{"formula": "CaO (bulk)", "sg": "Fm-3m", "case": "etch reaction CaO(s) + 2 HCl(g) + TMEDA(g) → CaCl2(TMEDA)(g) + H2O(g) (TMEDA = tetramethylethylenediamine)", "xc": "rev-vdW-DF2//r2SCAN+rVV10", "remark": "only r2SCAN+rVV10 has a lab check's verdict", "ΔE_overall per atom removed [eV]": -1.03}
{"formula": "Mn_6 on θ-TaN(0001) terminated by 1 ML NH at the next N sites", "case": "lowest in energy among the flat-lying isomers", "xc": "DFT-PBEsol", "remark": "an idealized termination", "shortest intracluster Mn–Mn distance [Å]": 2.44, "shortest bond length to surface N [Å]": 2.03, "overall charge state of the cluster from Bader charge analysis [e]": 3.63, "net Hirshfeld spin moment of the cluster [μB]": 0.2, "cluster–support adhesion energy, E_adh (gas-phase cluster fixed in the adsorbed geometry as reference, positive for binding) [eV]": 8.33}
{"formula": "bare α-Al2O3(1-102)", "case": "ordered monolayer of the alcohol C12H26O (R-OH → RO* + H*, R = dodecyl, H* on a surface anion), 2.74 molecules per nm², 2 per cell", "xc": "optB88-vdW on rev-vdW-DF2 geometries", "remark": "this kind of calculation missed its lab check; such changes were mostly too negative", "coating-induced vacuum level shift without band bending [eV]": -0.69}
{"formula": "InGaZnO4", "sg": "P2/m", "case": "Rh on Ga's site, Ga and Zn ordered in rows, charge -1, spin 1/2, about Cs symmetry, nucleus: Zn with 4 O at 1.95 to 1.99 Å, 3.14 Å from the atom with the most spin, mean of 2 alike", "xc": "DD-PBE0 on HSE06 geometries", "remark": "the isotropic part lacks core polarization", "isotropic part of the zinc-67 hyperfine coupling [MHz]": -5.04, "⁶⁷Zn anisotropic hyperfine constant b (A∥ = a + 2b) [MHz]": -0.68}
{"formula": "Si–Si cleavage step in silicon wet etching by aqueous OH⁻ with N(CH3)4⁺ (cluster model SiH(OH)2-SiH3)", "case": "1 M pre-complexed etchant, +3 explicit H2O, associative route", "xc": "ωB97M-V/C-PCM//B3LYP-D4", "remark": "this method missed its lab check; no saddle was found, so a constrained structure stands in for it", "free energy of the Si–O bond-forming transition state TS1 relative to the isolated reactants at 25 °C [kJ/mol]": 16.1}
{"formula": "unsupported 6-cation-layer (010) slab cleaved from ferroelectric o-ZrO2 (Pca21)", "case": "polar axis along c, 4 H2O adsorbed on each surface per 27 Å² cell", "xc": "PBEsol on r2SCAN+rVV10 geometries", "remark": "not checked against measurements; some molecules are loosely bound and turn easily; sensitive to the arrangement of H", "absolute value of the vacuum-level discontinuity across the film [eV]": 0.02}
{"formula": "interstitial O in amorphous In-Ga-O with an In/Ga atomic ratio of 3/1", "case": "charge -2, as an oxide ion, with O bonded to In at 2.08 Å, In at 2.14 Å, In at 2.25 Å, In at 2.26 Å", "xc": "DFT-r2SCAN", "remark": "a learned potential made the glass", "harmonic wavenumber of the highest localised defect vibration (host immobilised) [cm⁻¹]": 540, "QTAIM charge of that O atom [e]": -1.28}
{"formula": "Cu (copper)", "sg": "Fm-3m", "case": "substitutional Zn-F pair (both on Cu sites), cell with 108 lattice sites, actual separation 2.35 Å, nominal site separation 2.53 Å, 3 mutual host neighbours", "xc": "PBEsol on rescaled r2SCAN geometries", "remark": "the same calculation in r2SCAN missed its lab check on indium's pairs in Cu and Ag", "binding energy (positive for attraction) [eV]": 0.099}
{"formula": "amorphous HfO2 on monolayer WSe2", "case": "Hf atom (bonded to 4 O at 1.94 to 2.01 Å and 1 Se at 3.15 Å; 4.6 Å from the defect's centre; 1.4 Å into the amorphous HfO2 from the interface) at an O vacancy with added H (charge +3; 0.9 Å into the amorphous HfO2 from the interface) in a stack", "xc": "r2SCAN ΔSCF on HSE06+D3(BJ) geometries", "remark": "atoms' shifts narrowly missed their lab check; one small model of the interface; includes a wider rearrangement of the stack; an unsure alignment; atoms move off their sites; the passivant doesn't stay bonded at the defect; the frozen core made Hf's shifts 21% too large in test molecules", "Hf 4f BE shift (reference: mean peak position inside the amorphous HfO2, defect absent) [eV]": 0.35}
{"formula": "the aqueous cleavage of the W-N bond of WO2(OH)-NHWO2OH (a cluster model of the oxidised surface of a nitride of W) by H2O2 (keeping its O-O bond)", "case": "3 further explicit waters, etchant at 1 mol/L, a path on which the metal first binds the new group", "xc": "r2SCAN-D4/SMD//B3LYP-D4", "remark": "this method missed its lab check; includes the metal's uptake of water; the metal may hold too few waters; forms with a further bridge, which can be much lower, were left out", "Gibbs energy change ΔG for forming the prereaction complex from the separated reactants at 25 °C [kJ/mol]": -41.1, "free energy of the W–O bond-forming transition state TS1 relative to the isolated reactants at 25 °C [kJ/mol]": -36.4, "free energy at 25 °C of the intermediate with the bond unbroken and a new non-aqua ligand on the metal centre, relative to the isolated reactants [kJ/mol]": -47.7, "ΔG(isolated reactants → transition state 2) for cleavage of the W–N bond at 25 °C [kJ/mol]": -27.1, "Gibbs free energy of the product complex relative to the separated reactants at 25 °C [kJ/mol]": -137.4}
{"formula": "Ta2C (ditantalum carbide)", "sg": "P-3m1", "case": "lithium hopping between interstitial positions", "xc": "optB86b-vdW on r2SCAN geometries", "remark": "not checked against measurements", "barrier to migration parallel to the (001) plane [eV]": 2.53, "upper-bound activation energy for migration in three dimensions [eV]": 3.41, "dissolution energy of Li at the rate-limiting saddle point (reference: bulk lithium) [eV]": 6.05}
{"formula": "HfZrO4 (hafnium zirconate)", "sg": "Pc", "case": "V_O–La_Hf center, spin-1/2 center of approximate C1 symmetry in the -2 charge state, on the O site bonded to 2 Hf and 1 Zr (mean bond length 2.11 Å), polar o-phase, Hf and Zr ordered on alternate (001) planes", "xc": "DFT-HSE06", "combined contribution of all hafnium atoms to the net spin magnetisation [electrons]": 0.14, "combined contribution of all lanthanum atoms to the net spin magnetisation [electrons]": 0.11, "combined contribution of all oxygen atoms to the net spin magnetisation [electrons]": 0.36, "combined contribution of all zirconium atoms to the net spin magnetisation [electrons]": 0.38}